Computed values

optB88-vdW//rev-vdW-DF2 run on *BHN(C(CH₃)(NCH₃))(CH₃) → *BN(C(CH₃)(NCH₃))(CH₃) + *H over Ru(0001) (remark: not checked against measurements) finished: reaction energy with each species adsorbed separately = -0.07 eV
optB88-vdW//rev-vdW-DF2 run on elementary step MoO(C₆H₆)* + * → Mo(C₆H₆)* + O* on Mo(110) (remark: this method puts whole depositions too far uphill) finished: reaction energy with each species adsorbed separately = -0.20 eV